Sr-Ni-Al compound SrNiAl9 [P6_3/mmc, hexagonal] by r2SCAN => formation energy -0.26 eV per atom
UCuGe (uranium copper germanide) [P-6m2, hexagonal] by r2SCAN => formation energy -0.34 eV per atom
FrZn4P3 (francium zinc phosphide) [P4/mmm, tetragonal] by r2SCAN => formation energy -0.40 eV per atom
La5In2Sb (lanthanum indium antimonide) [I4/mcm, tetragonal] by r2SCAN => formation energy -0.74 eV per atom
BaAuScSe3 (barium gold scandium selenide) [P2_1/m, monoclinic] by r2SCAN+rVV10 => formation energy -1.62 eV per atom
Hf-Ni-Pt compound Hf2Ni2Pt [P4/mbm, tetragonal] by r2SCAN => formation energy -0.75 eV per atom
Li2B24C [P-4n2, tetragonal] by r2SCAN => formation energy -0.12 eV per atom
Sr3Ta2O8 (strontium tantalum oxide) [C2/c, monoclinic] by r2SCAN => formation energy -3.24 eV per atom
C12H11IO4 [P-1] by r2SCAN+rVV10 => formation energy -0.25 eV per atom
Hf6Ga2B [P-62m] by r2SCAN => formation energy -0.46 eV per atom
V2WSe6 [C2/m] by r2SCAN+rVV10 => formation energy -0.69 eV per atom
Ca-Rh-Au compound Ca3RhAu2 [Pnma, orthorhombic] by r2SCAN => formation energy -0.67 eV per atom